DFT results

crystal, case, theory, remark, result
wurtzite GaN with Ta replacing Ga at the 180° domain wall on (21-30), "IDB* model, kink interval 2½ cells, step mechanism: kink motion, charge: +2, wall area per defect: 87 Å²", r2SCAN+rVV10, "not checked against measurements; uncorrected for its images' field, which can attract the wall", barrier for the wall to step through the defect (easier direction) 0.685 eV; barrier for the wall to step through the defect (harder direction) 0.688 eV; highest overall climb for the wall to pass the defect (easier direction) 1.341 eV; highest overall climb for the wall to pass the defect (harder direction) 1.341 eV
Al_Hf at the 180° domain wall on (110) in polar orthorhombic HfO2 (space group Pca2_1), "with the tetragonal pattern reversed and the polar layers in register, charge -1, defect at (0, 0, 0) of the non-polar parent's cell, one defect per 73 Å² of wall, wall moving with oxygen crossing the cation plane", r2SCAN+rVV10, "not checked against measurements; depends on the cell's width; a lower path may be missing; uncorrected for its images' field, which can attract the wall", barrier for the wall to step through the defect (easier direction) 0.280 eV; barrier for the wall to step through the defect (harder direction) 0.448 eV; highest overall climb for the wall to pass the defect (easier direction) 0.442 eV; highest overall climb for the wall to pass the defect (harder direction) 0.448 eV
wurtzite AlN with Mg replacing Al at the 180° domain wall on (10-10), "zigzag wall with the IDB* structure, biaxial strain ⊥ c = +4%, q = -1, wall area 94 Å²/defect, wall planarity enforced during motion", HSE06 on r2SCAN+rVV10 geometries, "not checked against measurements; uncorrected for its images' field, which can attract the wall", barrier for the wall to step through the defect (easier direction) 1.837 eV; barrier for the wall to step through the defect (harder direction) 2.045 eV; highest overall climb for the wall to pass the defect (easier direction) 2.123 eV; highest overall climb for the wall to pass the defect (harder direction) 2.131 eV
Zr_Ti substitutional defect at the 180° DW on (100) in tetragonal BaTiO3, "epitaxially strained to SrTiO3 (a and b fixed), charge state q = 0, defect at fractional coordinates (0.5, 0.5, 0.5) of the non-polar parent cell, one defect per 65 Å² of wall, planar wall motion", PBEsol on r2SCAN+rVV10 geometries, not checked against measurements, barrier for the wall to step through the defect (easier direction) 0.182 eV; barrier for the wall to step through the defect (harder direction) 0.183 eV; highest overall climb for the wall to pass the defect (easier direction) 0.334 eV; highest overall climb for the wall to pass the defect (harder direction) 0.334 eV; barrier for the same area of wall without the defect 0.307 eV
Hf_Zr at the 180° domain wall on (110) in polar orthorhombic Hf0.5Zr0.5O2 (space group Pca2_1), "with the tetragonal pattern reversed and the polar layers in register, cations ordered in planes that alternate along c, charge 0, defect at (0.5, 0, 0.5) of the non-polar parent's cell, one defect per 74 Å² of wall, wall moving with oxygen crossing the cation plane", r2SCAN+rVV10, not checked against measurements; depends on the cell's width, barrier for the wall to step through the defect (easier direction) 0.213 eV; barrier for the wall to step through the defect (harder direction) 0.248 eV; highest overall climb for the wall to pass the defect (easier direction) 0.263 eV; highest overall climb for the wall to pass the defect (harder direction) 0.270 eV; barrier for the same area of wall without the defect 0.245 eV
N-site vacancy defect within a 180° ferroelectric domain wall lying in the (10-10) plane of wurtzite AlN, "zigzag wall with the IDB* structure, biaxial strain ⊥ c = +4%, q = +1, wall area 94 Å²/defect, wall planarity enforced during motion", r2SCAN+rVV10, "not checked against measurements; uncorrected for its images' field, which can attract the wall", barrier for the wall to step through the defect (easier direction) 1.744 eV; barrier for the wall to step through the defect (harder direction) 1.916 eV; highest overall climb for the wall to pass the defect (easier direction) 2.165 eV; highest overall climb for the wall to pass the defect (harder direction) 2.180 eV
V_O point defect at the 180° DW on (110) in o-HfO2 (Pca2_1), "with the tetragonal pattern reversed and the polar layers in register, charge +2, defect at (0.25, 0.75, 0.25) of the non-polar parent's cell, 3-fold O site, one defect per 73 Å² of wall, wall moving with oxygen crossing the cation plane", r2SCAN on r2SCAN+rVV10 geometries, "not checked against measurements; depends on the cell's width; uncorrected for its images' field, which can attract the wall", barrier for the wall to step through the defect (easier direction) 0.263 eV; barrier for the wall to step through the defect (harder direction) 1.287 eV; highest overall climb for the wall to pass the defect (easier direction) 1.246 eV; highest overall climb for the wall to pass the defect (harder direction) 1.287 eV
wurtzite AlN with Sc replacing Al at the 180° domain wall on (21-30), "IDB* model, kink interval 2½ cells, step mechanism: kink motion, charge: 0, wall area per defect: 82 Å²", PBEsol on r2SCAN+rVV10 geometries, not checked against measurements, barrier for the wall to step through the defect (easier direction) 0.772 eV; barrier for the wall to step through the defect (harder direction) 0.782 eV; highest overall climb for the wall to pass the defect (easier direction) 1.024 eV; highest overall climb for the wall to pass the defect (harder direction) 1.083 eV; barrier for the same area of wall without the defect 0.940 eV